r²SCAN predicts that rhombohedral Y₂Fe₃Al (R3̄m, No. 166) has a maximum on-site magnetic moment of 2.59 μ_B, a saturation magnetic polarisation Js of 0.00 T, a magnitude of the spin polarisation P at the Fermi energy of 0.00 % and a magnetic energy difference ΔE = E_other − EFM (lowest-energy other order) of -83 meV per magnetic atom.